Computed values

When an ordered monolayer of the phosphonic acid C6H2F5O3P (R-PO(OH)2 → RPO3H* + ½ H2, R = pentafluorophenyl) on bare (111)-oriented copper surface (packing density 3.64 molecules/nm², 2 per supercell) is calculated with r2SCAN+rVV10 on rev-vdW-DF2 geometries (remark: not checked against measurements), the reaction energy per molecule (from the uncoated surface and the gas, negative if favourable) is -2.05 eV and the work function of the uncoated surface is 4.93 eV.